1. hexagonal Hf2Ta2Al3 in P6/mmm, hexagonal: HISS lowest optical phonon at the zone centre (negative if imaginary) 81.07 cm⁻¹
2. orthorhombic CdZn3Se3Te in Pmm2, orthorhombic, ε = +2.4% along [010], all other strain components zero: HSE lowest optical phonon at the zone centre (negative if imaginary) 48.47 cm⁻¹
3. trigonal TaCrSiC3 in P3m1, trigonal: r²SCAN lowest optical phonon at the zone centre (negative if imaginary) 95.69 cm⁻¹
4. rhombohedral MgZnIn4O8 in R3m, rhombohedral: r²SCAN lowest optical phonon at the zone centre (negative if imaginary) 93.96 cm⁻¹, mean lattice thermal conductivity at 300 K 15.03 W/(m K), lattice thermal conductivity across the c axis at 300 K 15.77 W/(m K), lattice thermal conductivity along the c axis at 300 K 13.57 W/(m K), mean lattice thermal conductivity at 300 K with a single isotope of each element 15.11 W/(m K)
5. Na3TeF in Pm-3m, +3.6% uniaxial strain along [111]: r2SCAN+D4 lowest optical phonon at the zone centre (negative if imaginary) 95.99 cm⁻¹, mean electronic relative permittivity 3.713, long-wavelength refractive index (mean over directions) 1.927, birefringence (extraordinary less ordinary index) 0.027
6. tetragonal HfThCl8 in I-4m2, tetragonal, +1.5% biaxial strain parallel to (110), zero out-of-plane strain: r²SCAN lowest optical phonon at the zone centre (negative if imaginary) 42.58 cm⁻¹, mean electronic relative permittivity 3.749, long-wavelength refractive index (mean over directions) 1.936
7. KIrTe2 in P-3m1: SevenNet-l3i5 (machine-learned potential) lowest optical phonon at the zone centre (negative if imaginary) 74.92 cm⁻¹
8. tetragonal MgAlGaSnAs4 in I-4, tetragonal, under 1 GPa: r²SCAN lowest optical phonon at the zone centre (negative if imaginary) 74.96 cm⁻¹
9. triclinic MgZnSi2Sb3P in P1, triclinic, ε = +1.6% along [001], all other strain components zero: r²SCAN lowest optical phonon at the zone centre (negative if imaginary) 64.63 cm⁻¹
10. orthorhombic Ba6Sr2MgCa3 in Imm2, orthorhombic, +1.5% axial strain in the [100] direction: r²SCAN lowest optical phonon at the zone centre (negative if imaginary) 20.81 cm⁻¹
11. trigonal Zn2Al2Se5 in P-3m1, trigonal: HSE06+D3 lowest optical phonon at the zone centre (negative if imaginary) -62.63 cm⁻¹
12. ZrTiAg in I4mm, +2% uniaxial strain along [100], other dimensions held: GGA-PBEsol lowest optical phonon at the zone centre (negative if imaginary) 121.2 cm⁻¹